Calculated properties

When NiS2O6F2 (P-3) is calculated with r²SCAN+U+rVV10, the principal component of the electric field gradient at the nickel site is -0.28 ×10²¹ V/m², the EFG asymmetry parameter η at the Ni site is 0.00, the magnitude of the Ni quadrupole coupling constant is 1.09 MHz, the max. NQR freq. (Ni) is 0.545 MHz, the principal component of the electric field gradient at the sulfur site is 7.79 ×10²¹ V/m² and the EFG asymmetry parameter η at the S site is 0.00.
We ran DFT (r2SCAN) on Zr2GaC (R-3m) and found that its principal component of the electric field gradient at the zirconium site is 3.67 ×10²¹ V/m², its EFG asymmetry parameter η at the Zr site is 0.00, its magnitude of the Zr quadrupole coupling constant is 15.6 MHz, its max. NQR freq. (Zr) is 4.69 MHz, its principal component of the electric field gradient at the gallium site is -17.6 ×10²¹ V/m² and its EFG asymmetry parameter η at the Ga site is 0.00.